With r²SCAN+rVV10 on rev-vdW-DF2 geometries, we obtain for one yttrium atom on an unsupported 1H-TaS2 monolayer with a pair of sulfur vacancies stacked directly above one another in the two faces (remark: not checked against measurements; noisy, as this method makes the sheet falsely magnetic) an energy barrier for passing through the monolayer from the landing site of 2.66 eV.
With r2SCAN meta-GGA, we obtain for a Zn atom (neighbours O at 1.96, 1.96 and 1.99 Å; H at 1.60 Å; nearest metal Ga at 2.91 Å; 1.6 Å from the defect) at an O vacancy holding two H (charge 0; as two H on metals; the missing O was bonded to 3 In and 1 Zn; nearest metals Zn at 1.9 Å, In at 2.2 Å, In at 2.2 Å, In at 2.3 Å and Zn at 3.0 Å) in amorphous InGaZnO4 (remark: such values missed their lab check; a learned potential made the glass) a zinc-67 quadrupolar coupling C_Q of -12.7 MHz and an electric-field-gradient (EFG) asymmetry η of 0.62.
With ωB97M-V//ωB97X-D3(BJ), we obtain for gaseous SnF2(OH)2 (name: difluorodihydroxotin) (remark: not checked against measurements) an ionisation energy (vertical) of 12.74 eV, an AIE of 11.63 eV, a VEA of 0.67 eV, an EA (adiabatic) of 1.75 eV and a negative-ion vertical detachment energy of 3.48 eV.
With HSE06-D3(BJ)//r²SCAN+rVV10 with a CCSD(T) cluster correction, we obtain for the etch step (*O)2SiF2 + MeOH(g) → (*O)SiF2(OCH3) + *OH (MeOH breaking the Si-O back bond; once the site has reacted with 1 HF) on amorphous SiO2 surface bearing 4.1 OH per square nanometer (Si site with initial bond lengths Si-F 1.57, 1.58 Å and Si-O 1.59, 1.61 Å, breaking the 1.61 Å bond, 1.45 nm² cell) (remark: not checked against measurements; one patch of a glass that a learned potential made; one site of one small amorphous model; the surface is metastable, as it has a lower form) a reactant adsorption energy (negative if bound) of -0.84 eV and an E_rxn (product minus isolated reactants) of -0.33 eV.